Formula & Symmetry & Case & Functional & Result & measured \\
\hline
B2 IrAl & Pm$\bar{3}$m & - & HSE12 & calculated electronic band gap 0.00 eV & - \\
Zn4SSeTe2 & I-42m & - & Stillinger-Weber (force field) & volume per atom 24.9 Å^3/atom & - \\
GeTiO$_4$ & Pmmm & lattice fixed to that of GeSiO$_4$ & DFT-HSE06 & calculated E$_g$ (direct) 3.516 eV & - \\
cadmium(II) selenide & P4$_2$/mnm & - & DFT-r2SCAN & ρ$_{calc}$ 5.240 g/cc; mean nearest-neighbour distance 2.629 Å; a-axis length 7.448 Å; lattice constant c 4.373 Å; mean distance between the selenium site and the 4 closest atoms 2.661 Å & CdSe (P63mc): density 5.74 g/cm³ (300 K) \\
InAl$_3$N$_4$ & Amm2 & - & DFT-HSE06 & calculated electronic band gap 3.18 eV & - \\
BaCu$_4$P$_2$ & Cmmm & - & MS-PBEl & calculated electronic band gap 0.00 eV & - \\
MgPtPdGa & Pmmm & - & PBEsol+DMFT & calculated electronic band gap 0.00 eV & - \\
Ga$_3$NAs$_2$ & P3m1 & - & DFT-r2SCAN & DOS within ~0.2 eV of E$_F$ 0.081 states/eV per atom & - \\
Cs2Al2P2S & C2/m & - & SCAN & harmonic mean of the directional hole effective masses 0.666 mₑ & - \\
Ti3Cu & I4/mmm & - & DFT-r2SCAN & basal-plane ρλ 7.909 10⁻¹⁶ Ω m²; ρλ along the c-axis 13.21 10⁻¹⁶ Ω m² & - \\
Sc$_2$PSb & P4/mmm & - & DFT-HSE06 & volume per atom 22.1 Å^3/atom & - \\
Cd$_2$ICl$_3$ & Cm & - & r2SCAN+rVV10 & volume per atom 28.1 Å^3/atom & - \\